compound; method; remark; result
ScTaO4(11-1)/Zn3Mo2O9(101) heterostructure; r2SCAN+rVV10 with HSE06 band edges; -; "valence band offset E_v(ScTaO4) − E_v(Zn3Mo2O9) -0.01 eV; conduction band offset E_c(ScTaO4) − E_c(Zn3Mo2O9) 1.38 eV"
Fm-3m ErSb(100) on Pm-3m RbGeI3(110); r2SCAN+rVV10 with HSE06 band edges; "this method failed a lab check: a barrier's change between two metals on one substrate; 4f levels left out"; "Schottky barrier Φ_n -0.01 eV; Schottky barrier Φ_p 0.37 eV"
Nb3Ge on 6H-SiC(0001); r2SCAN with HSE06 band edges; this method failed its lab check; "Schottky barrier Φ_n 0.83 eV; Schottky barrier Φ_p 2.08 eV"
film of MgAg(110) on TiO2(101) (I4_1/amd); r2SCAN+rVV10 with HSE06 band edges; this method failed a lab check: a barrier's change between two metals on one substrate; "Schottky barrier Φ_n 0.06 eV; Schottky barrier Φ_p 3.53 eV"